compound, system, theory, remark, C_Q(¹⁷O) [MHz]
amorphous InGaZnO4 quenched at 3 K/ps, "O atom (bonded to 2 In and 1 Ga; 3.97 Å from the defect) at interstitial H (charge -1; as H on metal; nearest metals Ga at 1.6 Å, Zn at 2.0 Å, Zn at 2.4 Å, Ga at 3.1 Å and Zn at 3.1 Å)", HSE06 on r2SCAN geometries, such values missed their lab check; a learned potential made the glass; usually not the lowest form at this charge, -5.35